| compound | symmetry | case | theory | remark | result |
|---|---|---|---|---|---|
| TaNbO5 | P21/m | neutral O vacancy (site 3 of 4), 28-atom cell | HSE06@PBE | - | calculated largest gap near E_F 2.480 eV; calculated energy gap between occupied and unoccupied states 1.071 eV |
| Zr2Sn2S5Se3 | Pm | two-dimensional structure, 1 layer | PET-OMAD-S+D3(BJ) (machine-learned potential) | - | cleaving energy 0.6 J/m^2 |
| TiSnS4 | P2/m | two-dimensional structure, 4 layers | DFT (PBE) | doubtful | density of states within about 0.2 eV of the Fermi energy 0.168 states/eV per atom |
| Si2CGe | P3m1 | (11-20) face, 3.5 Å film | DFT (PBE) | - | valence band maximum below the vacuum level 4.5 eV |